Calculated properties

pristine RuAl (110) facet, N atom (bonded to 3 F, and to Ru of the surface) of intact adsorbed NF3, at a coverage of 1.00/nm² by r²SCAN ΔSCF on r²SCAN+rVV10 geometries (remark: not checked against measurements; at best metastable, as a reacted form is lower) → core-level N 1s binding-energy shift (relative to N bonded to 3 F in gaseous NF3, after adding the adsorbate-free surface's work function) -5.39 eV, initial-state part of the N 1s shift (relative to N bonded to 3 F in gaseous NF3, after adding the adsorbate-free surface's work function) 0.39 eV, final-state (screening) part of the N 1s shift (relative to N bonded to 3 F in gaseous NF3, after adding the adsorbate-free surface's work function) -5.78 eV
gaseous tris(dimethylamido)gallium (Ga(NMe2)3), C atom (bonded to 3 H and N; one of 6 alike), isolated gas-phase molecule by r²SCAN on r²SCAN+rVV10 geometries → Bader charge of C (ground state) 0.36 e, Bader charge of C (with the core hole, counting its charge) -0.73 e
cobalt disilicide [Fm3̄m, #225], S in an interstitial position by r²SCAN (remark: not checked against measurements) → formation energy relative to that of S's most stable site (extreme Co-rich limit, where a native defect costs no energy) 3.21 eV, formation energy relative to that of S's most stable site (extreme Si-rich limit, where a native defect costs no energy) 3.44 eV, formation energy relative to that of S's most stable site (chemical potentials midway between their two extremes) 2.98 eV
aqueous-phase reaction of H₃PO₄ with SiH₂(OH)–OSiH₃ (hydrogen silsesquioxane cluster model) that breaks the Si–O bond, with 3 extra explicit water molecules and 1 M etchant, via an associative route other than the lowest route identified by ωB97M-V/SMD//B3LYP-D4 (remark: this method missed its lab check) → Gibbs energy barrier at 25 °C (largest rise from the reactants or any minimum reached first) 76.1 kJ/mol
Pca2₁ ZrO₂ with 3.12% Ba on cation sites, compensated by vacancies on 1.56% of O sites, (001) thin film under +3% biaxial strain, one quasirandom Zr₃₁BaO₆₃ supercell by r²SCAN+rVV10 (remark: not checked against measurements) → lattice constant a 5.450 Å, lattice constant b 5.214 Å, lattice constant c 5.030 Å
the aqueous cleavage of the Si-H bond of Si(OSiH3)2(SiH3)-H (a cluster model of silicon's native oxide) by water, 3 further explicit waters, in pure water, associative path by LC-ωPBE-D3(BJ)/SMD//B3LYP-D4 (remark: this method missed its lab check) → Gibbs energy barrier at 25 °C (largest rise from the reactants or any minimum reached first) 95.3 kJ/mol, log10 of the Eyring rate per bond in s⁻¹ (25 °C, in pure water) -3.9
gas-phase dissociation ZrCl4(NHMe2) → ZrCl4 + HNMe2 by r²SCAN-D4//ωB97X-D3(BJ) (remark: not checked against measurements) → bond dissociation energy at 0 K 1.03 eV
gaseous tBuNH2⁺, doublet, cation of: tert-butylamine by ωB97X-D3(BJ) → C-H bond length 1.100 Å, shortest C-C bond length 1.531 Å, longest C-C bond length 1.590 Å, C-N bond length 1.423 Å, N-H bond length 1.020 Å
Si(100)-(2×1):H with one H per dimer atom, etch step (*Si)2(*SiH)SiF + HF(g) → (*Si)2SiF2 + *SiH2 (HF breaking the Si-Si dimer bond; doped with As; As in place of a subsurface Si, two bonds from the site), computational cell spanning 1.18 nm² in the surface plane by r²SCAN+rVV10 (remark: this method missed its lab check on barriers; a state is metallic, and so sensitive to the k-mesh; for very heavy doping, and the dopant's effect is uncertain by about 0.1 eV) → activation barrier (from the adsorbed state) 1.49 eV, transition-state energy (relative to the separated reactants) 1.10 eV, reverse barrier 2.55 eV
the reaction Rh(C2H4)2(acac)(g) + 9/2 CH3OH(g) → Rh(s) + Hacac(g) + 9/2 HCHO(g) + 4 CH4(g), Hacac: acetylacetone (enol), acac: acetylacetonate by ωB97M(2) with measured sublimation enthalpies (remark: the same calculation in ωB97M-V missed its lab check) → reaction enthalpy at 298 K -0.06 eV
Rh₂Si [Pnma, #62], Si_Rh-V_Rh pair by RPBE + transition-state theory with r²SCAN vibrations (remark: the same calculation in r2SCAN missed its lab check on diffusion in compounds) → log10 of the defect's own diffusion coefficient in cm²/s at 300 °C (along b) -11.1
gaseous Si(vinyl)4⁺, doublet, rearranged, cation of: tetravinylsilane by ωB97X-D3(BJ) → shortest Si-C distance 1.812 Å